Computed values

With r2SCAN meta-GGA, we obtain for Ca$_2$In (Pnma) a highest phonon energy of 24 meV.

Calculations on A15 Zr$_3$Au (Pm-3n) with PBEsol with spin–orbit coupling yield a highest phonon energy of 30 meV.

With PBEsol with spin–orbit coupling, we obtain for Y2BiSb (R-3m) a highest phonon energy of 22 meV.

With r2SCAN meta-GGA, we obtain for MgZrNi$_4$ (F-43m) a highest phonon energy of 44 meV.

Calculations on CrB-type scandium monosilicide (Cmcm) with r2SCAN meta-GGA yield a highest phonon energy of 49 meV.

Calculations on MgRhIr$_2$ (Imm2) with PBEsol with spin–orbit coupling yield a highest phonon energy of 50 meV.

Calculations on Sc3Cu4Si4 (Immm) with r2SCAN meta-GGA yield a highest phonon energy of 52 meV.

Calculations on Y$_5$SbP$_4$ (R-3m) with r2SCAN meta-GGA yield a highest phonon energy of 39 meV.

Calculations on B1 hafnium monocarbide with PBEsol with spin–orbit coupling yield a highest phonon energy of 86 meV.

Calculations on RuRh$_2$Ga$_3$ (P4/mmm) with r2SCAN meta-GGA yield a highest phonon energy of 33 meV.

Calculations on WCoP$_2$ (P6$_3$/mmc) with PBEsol with spin–orbit coupling yield a highest phonon energy of 55 meV.

Calculations on Zr$_5$ZnSb$_3$ (P6$_3$/mcm) with PBEsol with spin–orbit coupling yield a highest phonon energy of 33 meV.

With PBEsol with spin–orbit coupling, we obtain for LaPtAuGa$_2$ (P4/nmm) a highest phonon energy of 28 meV.

Calculations on L12 Pt$_3$Zn (Pm-3m) with PBEsol with spin–orbit coupling yield a highest phonon energy of 27 meV.

Calculations on BiIn$_3$Te$_2$ (I4/mmm) with PBEsol with spin–orbit coupling yield a highest phonon energy of 16 meV.

With r2SCAN meta-GGA, we obtain for LaBiS (P4/nmm) a highest phonon energy of 32 meV.

Calculations on MgPd$_2$ (Pnma) with r2SCAN meta-GGA yield a highest phonon energy of 36 meV.

With r2SCAN meta-GGA, we obtain for NiCu3 (Cmmm) a highest phonon energy of 35 meV.

Calculations on ScZnGe (P6$_3$/mmc) with r2SCAN meta-GGA yield a highest phonon energy of 34 meV.

With r2SCAN meta-GGA, we obtain for Ti3AuC (Pm-3m) a highest phonon energy of 86 meV.

With r2SCAN meta-GGA, we obtain for SrAl4 (I4/mmm) a highest phonon energy of 47 meV.

Calculations on YAg (Pm-3m) with r2SCAN meta-GGA yield a highest phonon energy of 19 meV.

Calculations on Hf$_4$AlAs (I422) with PBEsol with spin–orbit coupling yield a highest phonon energy of 44 meV.

Calculations on LaAgSb$_2$ (P4/nmm) with PBEsol with spin–orbit coupling yield a highest phonon energy of 20 meV.

With r2SCAN meta-GGA, we obtain for LaIrP (I4$_1$md) a highest phonon energy of 41 meV.

Calculations on Y$_2$Sc$_2$O (P4/mmm) with r2SCAN meta-GGA yield a highest phonon energy of 61 meV.

With r2SCAN meta-GGA, we obtain for TiSi2-type titanium digermanide a highest phonon energy of 39 meV.

With r2SCAN meta-GGA, we obtain for Y$_4$PtGa$_{12}$ (Im-3m) a highest phonon energy of 27 meV.

With r2SCAN meta-GGA, we obtain for Ba$_4$RhAgZn$_2$ (P-6m2) a highest phonon energy of 21 meV.

Calculations on SrIr$_2$Ge$_2$ (I4/mmm) with PBEsol with spin–orbit coupling yield a highest phonon energy of 31 meV.

Calculations on YbPdAl2 (Cmcm) with r2SCAN meta-GGA yield a highest phonon energy of 40 meV.

Calculations on NiRh4Zn5 (P4/mmm) with r2SCAN meta-GGA yield a highest phonon energy of 32 meV.